| Formula | Symmetry | System | Theory | Remark | Result |
|---|---|---|---|---|---|
| HfSi2 | Cmcm | free-standing 3.89 nm thick (010) film, 26 atomic layers, both faces Si-terminated and cut 2.10 Å above the next Hf layer | RPBE on rescaled r²SCAN geometries | - | density of states at the Fermi level 0.279 states/(eV atom) |
| NiSi | Pnma | Zn randomly substituted for Si, 24% of Si sites, equivalent to 12.0 per 100 total lattice sites | DFT (PBEsol) | a cell changed shape, which a film might not allow | density of states at the Fermi level 0.28 states/(eV atom) |
| TiSi | Pnma | Ti randomly substituted for Si, 12% Si-site defects, equivalent to 6.2 in every 100 lattice sites, spins initialized ferromagnetically | r²SCAN on PBEsol geometries | this functional tends to overestimate metals' moments; relaxed without spin | density of states at the Fermi level 0.53 states/(eV atom) |
| Ru36Mo54N10 with an amorphous structure | - | quenched from the melt | DFT (PBEsol) | a learned potential made the glass | N(E_F) 0.81 states/(eV atom) |
| Al3Sc | Pm-3m | randomly placed Cl atoms on Al sites, 12.0 per 100 lattice sites, or 16% of the Al sites | DFT (PBEsol) | many defects may have changed form on relaxing | density of states at the Fermi level 0.43 states/(eV atom) |
| Mo | Im-3m | F randomly substituted for Mo, concentration of 6.0 per 100 host sites | LDA on PBEsol geometries | many defects may have changed form on relaxing | density of states at the Fermi level 0.63 states/(eV atom) |
| TaSi2 | P6222 | freestanding (0001) thin film (t = 1.75 nm), 8-atomic-layer-thick film | DFT (r2SCAN) | - | density of states at the Fermi level 0.559 states/(eV atom) |
| ScAl | Pm-3m | freestanding (110) thin film (t = 0.24 nm), 1-atom-thick layer | DFT (r2SCAN) | the relaxation wasn't fully converged; magnetic here, unlike the bulk, perhaps spuriously | density of states at the Fermi level 1.14 states/(eV atom) |
| W | Im-3m | F randomly substituted for W, concentration of 6.0 per 100 host sites | DFT (PBEsol) | many defects may have changed form on relaxing | density of states at the Fermi level 0.48 states/(eV atom) |
| WC | P-6m2 | Ta randomly substituted for W, 24% of W sites, equivalent to 11.8 per 100 total lattice sites | LDA on PBEsol geometries | - | density of states at the Fermi level 0.36 states/(eV atom) |
| Rh | Fm-3m | randomly placed Ar atoms on Rh sites, 2.9 per 100 lattice sites | DFT (PBEsol) | - | density of states at the Fermi level 1.3 states/(eV atom) |
| Ru | P63/mmc | F randomly substituted for Ru, concentration of 3.1 per 100 host sites | DFT (PBEsol) | many defects may have changed form on relaxing | density of states at the Fermi level 0.82 states/(eV atom) |
| V3Si | Pm-3n | V randomly substituted for Si, 25% of Si sites, equivalent to 6.2 per 100 total lattice sites | LDA on PBEsol geometries | - | density of states at the Fermi level 1.3 states/(eV atom) |
| Re | P63/mmc | freestanding (10-10) thin film (t = 0.48 nm), 4 atomic planes, both surfaces ending in Re 0.80 Å above the adjacent plane as cut | PBEsol on rescaled r²SCAN geometries | - | density of states at the Fermi level 0.824 states/(eV atom) |
| NbAs | I41md | freestanding (112) thin film (t = 0.68 nm), 6 atomic layers thick, inequivalent surfaces, Nb-terminated top covered by an ordered chlorine overlayer at 3.2 atoms nm⁻² | PBEsol on rescaled r²SCAN geometries | functionals differ widely on its moments | electronic density of states D(E_F) per atom of the conducting material 0.957 states/(eV atom) |
| Al | Fm-3m | randomly placed Ta atoms on Al sites, 5.8 per 100 lattice sites | r²SCAN on PBEsol geometries | - | density of states at the Fermi level 0.38 states/(eV atom) |
| NbSi2 | P6222 | isolated [2-1-10] nanowire with a diameter of 1.08 nm, made, 30 atoms per unit cell, composition Nb10Si20 | PBEsol + non-self-consistent spin-orbit coupling on rescaled r²SCAN geometries | partly reconstructed from the ideal cut; functionals differ widely on its moments; its moments gain little, and may vanish with more k-points | density of states at the Fermi level 0.492 states/(eV atom) |
| PtAl2 | Fm-3m | free-standing 1.25 nm thick (110) film, 6 atomic layers | DFT (r2SCAN) | - | density of states at the Fermi level 0.426 states/(eV atom) |
| TiN | Fm-3m | randomly placed Ta atoms on Ti sites, 2.9 per 100 lattice sites, or 6% of the Ti sites | DFT (PBEsol) | - | density of states at the Fermi level 0.40 states/(eV atom) |
| NiAl | Pm-3m | Ar randomly substituted for Al, 12% of Al sites, equivalent to 6.1 per 100 total lattice sites | r²SCAN on PBEsol geometries | the lattice partly rebuilt itself on relaxing; a cell changed shape, which a film might not allow | density of states at the Fermi level 0.44 states/(eV atom) |
| Cu3Al | Pmmn | free-standing 0.74 nm diameter [001] nanowire, with the a axis shorter than b, 16 atoms per repeat, as Al4Cu12 | RPBE on rescaled r²SCAN geometries | - | density of states at the Fermi level 0.401 states/(eV atom) |
| TiSi2 | Cmcm | free-standing 1.58 nm thick (010) film, 11 atomic layers, both faces Si-terminated and cut 1.99 Å above the next Ti layer | PBEsol on rescaled r²SCAN geometries | - | density of states at the Fermi level 0.402 states/(eV atom) |
| Ni2Al3 | P-3m1 | chemical (antisite) disorder, long-range atomic order 0.50, ordered limit 1, random limit 0 | LDA on PBEsol geometries | the lattice partly rebuilt itself on relaxing; not fully relaxed | density of states at the Fermi level 0.36 states/(eV atom); total energy per atom referenced to the perfect lattice 0.226 eV/atom |
| Ru2Al3 | I4/mmm | freestanding (110) thin film (t = 1.09 nm), 5-atomic-layer-thick film | RPBE on rescaled r²SCAN geometries | - | density of states at the Fermi level 0.469 states/(eV atom) |